Computed values

Li2SnSe3 (space group Cc), (010) surface
functional: r²SCAN
remark: perhaps lowered by a distortion
surface energy σ: 0.4 J m-2

Sc₃AgGa₂ (space group No. 164), (101̄2) facet
functional: r²SCAN
surface energy σ: 1.6 J m-2

SbCl₅ (space group No. 194), (112̄2) facet
functional: r²SCAN+rVV10
surface energy σ: 0.1 J m-2

YRu₃B₂ (space group No. 191), (202̄1) facet
functional: r²SCAN
surface energy σ: 2.3 J m-2

CdGa4Sb4Se (space group R3m), (11-20) surface
functional: r²SCAN
surface energy σ: 0.5 J m-2

Sn5Te6 (space group R-3m), (0001) surface
functional: r²SCAN
surface energy σ: 0.1 J m-2

Y₃ZrPd₁₂ (space group No. 123), (1 1 3) facet
functional: r²SCAN
surface energy σ: 1.7 J m-2

Ba3IrN3 (space group P63/m), (10-10) surface
functional: r²SCAN+rVV10
surface energy σ: 0.7 J m-2